When Cu2RhY3 (No. 123) is calculated with r2SCAN meta-GGA, the bare conduction-electron plasma energy E_p is 4.53 eV, the minimum principal-axis bare plasma energy ħω_p,min is 3.60 eV, the position of the lowest plasmon resonance is 11.74 eV, the Q_LSP (−ε′/ε″) at 633 nm is 0.37, the absorptance averaged over the solar spectrum in the opaque limit is 40 % and the visible transmittance T_vis at a film thickness of 10 nm is 46 %.
When Zn2Ni4La3 (No. 12) is calculated with r2SCAN meta-GGA, the bare conduction-electron plasma energy E_p is 2.77 eV, the minimum principal-axis bare plasma energy ħω_p,min is 2.35 eV, the position of the lowest plasmon resonance is 12.24 eV, the Q_LSP (−ε′/ε″) at 633 nm is 0.02, the absorptance averaged over the solar spectrum in the opaque limit is 40 % and the visible transmittance T_vis at a film thickness of 10 nm is 22 %.
When PtMgNd (No. 189) is calculated with r2SCAN meta-GGA, the bare conduction-electron plasma energy E_p is 3.45 eV, the minimum principal-axis bare plasma energy ħω_p,min is 2.94 eV, the position of the lowest plasmon resonance is 12.28 eV, the Q_LSP (−ε′/ε″) at 633 nm is 0.19, the absorptance averaged over the solar spectrum in the opaque limit is 39 % and the visible transmittance T_vis at a film thickness of 10 nm is 27 %.
When Zn3CaBa2 (No. 65) is calculated with r2SCAN meta-GGA, the bare conduction-electron plasma energy E_p is 3.17 eV, the minimum principal-axis bare plasma energy ħω_p,min is 2.81 eV, the position of the lowest plasmon resonance is 8.77 eV, the Q_LSP (−ε′/ε″) at 633 nm is 0.52, the absorptance averaged over the solar spectrum in the opaque limit is 34 % and the visible transmittance T_vis at a film thickness of 10 nm is 39 %.